orthorhombic Zn₂PtSr (space group Pnma, orthorhombic) by r2SCAN meta-GGA → width of the hyperbolic region 0.00 eV, mean imaginary part of the interband dielectric function from 800 to 2500 nm 31
tetragonal AlCo₄ (space group I4/m, tetragonal) by r2SCAN meta-GGA → width of the hyperbolic region 0.00 eV, mean imaginary part of the interband dielectric function from 800 to 2500 nm 29
AgPdF5 (space group Immm) by r2SCAN meta-GGA → width of the hyperbolic region 1.22 eV, mean imaginary part of the interband dielectric function from 800 to 2500 nm 3.6
tetragonal MgCa₁₂Ba₃ (space group P4/mmm, tetragonal) by r2SCAN meta-GGA → width of the hyperbolic region 0.00 eV, mean imaginary part of the interband dielectric function from 800 to 2500 nm 29
Hf6AlSn2 (space group P-62m) by r2SCAN meta-GGA → width of the hyperbolic region 0.00 eV, mean imaginary part of the interband dielectric function from 800 to 2500 nm 26
tetragonal Mg₁₂La (space group I4/mmm, tetragonal) by r2SCAN meta-GGA → width of the hyperbolic region 0.00 eV, mean imaginary part of the interband dielectric function from 800 to 2500 nm 63
LaZn2Al5 (space group Immm) by r2SCAN meta-GGA → width of the hyperbolic region 0.00 eV, mean imaginary part of the interband dielectric function from 800 to 2500 nm 52
monoclinic IrMg₃La (space group P2₁/m, monoclinic) by r2SCAN meta-GGA → width of the hyperbolic region 0.00 eV, mean imaginary part of the interband dielectric function from 800 to 2500 nm 45
CaIrAuGa2 (space group P4/nmm) by r2SCAN meta-GGA → width of the hyperbolic region 0.00 eV, mean imaginary part of the interband dielectric function from 800 to 2500 nm 48
tetragonal GaTiHf₂ (space group P4/mmm, tetragonal) by r2SCAN meta-GGA → width of the hyperbolic region 0.00 eV, mean imaginary part of the interband dielectric function from 800 to 2500 nm 51
orthorhombic PtNiVTa (space group Pmmm, orthorhombic) by r2SCAN meta-GGA → width of the hyperbolic region 0.00 eV, mean imaginary part of the interband dielectric function from 800 to 2500 nm 43
tetragonal Rh₂SrGeSi (space group P4/nmm, tetragonal) by r2SCAN meta-GGA → width of the hyperbolic region 0.00 eV, mean imaginary part of the interband dielectric function from 800 to 2500 nm 45